First-principles data

Formula & Symmetry & Case & Method & Remark & Result \\
\hline
Sn3Ti2S4Se6 & Cm & - & PET-OMat-S+D3(BJ) (machine-learned potential) & without LO-TO splitting & top zone-centre optical mode 318 cm^-1 \\
K2SrBe2F8 & R-3m & - & r2SCAN & - & a-axis length 5.368 angstrom; unit-cell parameter c 20.43 angstrom \\
In2Pd4Ca & - & slab cut parallel to the (100) plane, approximately 12 Å thick, indexed in the ordered unit cell, with Sr on the outermost Ca sites & HSEsol & - & density of states N(E) averaged over approximately EF ± 0.2 eV 0.300 states/eV per atom \\
Ga3InNAs3 & Pm & neutral As vacancy (VAs) (next to 2 Ga and 2 In), 32 atoms per supercell & PBEsol & - & density of states N(E) averaged over approximately EF ± 0.4 eV 0.157 states/eV per atom \\
AuCoS2 & P2/c & Pb substituting for Au, 1 in 8 & r2SCAN & - & a-axis length 6.900 angstrom; unit-cell parameter b 3.374 angstrom; unit-cell parameter c 5.885 angstrom; average nearest-neighbor distance at the 2-coordinate dopant site 2.713 angstrom; relative change in volume per atom 2.005 % \\
AuPd3YB & P-31m & neutral B vacancy (VB), 36 atoms per supercell & HSE06 & - & density of states N(E) averaged over approximately EF ± 0.4 eV 0.284 states/eV per atom \\
InZnHf4N2 & P-6m2 & - & TASK & - & density of states N(E) averaged over approximately EF ± 0.4 eV 0.279 states/eV per atom \\
ordered CdS0.25Te0.75 & Pmm2 & Cl replacing Te (ClTe) (site 2 of 2), substitution level 1/12 & r²SCAN+rVV10 & - & calculated max. energy gap near EF 0.888 eV; calculated electronic gap between occupied and empty levels 0.000 eV \\